Computed values

triclinic Al1 As3 In4 Sb2 (space group No. 1), In-site Pb (site 2 of 4), on 1 of 12 sublattice sites by HSE06 hybrid DFT → calculated gap between filled and empty levels 0.000 eV
Ni3 Pt4 W2, (100) surface slab, film thickness ~8 Å, plane indexed on the ordered lattice, Cu replacing the outermost Ni atoms by HSE06 hybrid DFT → calculated band gap 0.0 eV
orthorhombic B4 Co1 Fe7 (space group No. 38), Fe-site Cr (site 2 of 5), on 1 of 21 sublattice sites by r2SCAN meta-GGA → density of states within about 0.4 eV of the Fermi level 0.515 states/eV per atom, spin polarisation near the Fermi level -38.08 %, net spin moment of the cell 51.12 μB, largest spin moment on one atom 2.704 μB
tetragonal Cd1 Ge2 Mg1 P4 (space group No. 82), Cd-site Ag, on 1 of 5 sublattice sites by HSE06 hybrid DFT (remark: doubtful: it includes the strain energy of another functional's geometry) → substitution energy 1.4 eV
hexagonal Mg$_3$BN$_3$ (magnesium boronitride) (space group No. 176), (0001) slab, t$_{film}$ = 11.2 Å by PET-OMat-S (machine-learned potential) → surface energy 0.6 J/m2
orthorhombic Mo1 Ti1(100) slab (space group No. 59), t$_{film}$ = 11.1 Å by DFT (PBEsol) → surface energy 2.5 J/m2
ScNbGe (space group I4/mmm) by SCAN → density of states within about 0.4 eV of the Fermi level 0.820 states/eV per atom
tetragonal Al7 Ba2 Zn1 (space group No. 115), neutral native Al interstitial, supercell of 40 atoms by optPBE-vdW → density of states within about 0.4 eV of the Fermi level 0.302 states/eV per atom